Calculated properties

Formula, Space group, Case, Functional, Remark, eQV_zz/h (⁶⁷Zn) [MHz], Integrated spin magnetization in the atom's Voronoi volume [electrons]
wurtzite ZnO, "P63mc, hexagonal", "oxygen divacancy, charge +1, spin 1/2, about C1 symmetry, nucleus: Zn with 3 O at 1.95 to 1.97 Å, 5.58 Å from the atom with the most spin", r2SCAN on HSE06 geometries, this charge is never the stable one, 23.0, 0.036
alpha-quartz SiO2, "P3221, trigonal", "zinc substituting for silicon, charge -1, spin 1/2, about C2 symmetry, nucleus: Zn with 4 O at 1.84 to 1.86 Å, part of the defect, 1.84 Å from the atom with the most spin", r2SCAN on HSE06 geometries, -, -23.6, 0.165